Simulation summary

AlLiNbO6Sc (#6); PBEsol; average of the 3 shortest interatomic distances from the Sc site: 2.065 angstrom
Mg4O8SnTi (#216); PBEsol; CBM effective mass: 0.35 m₀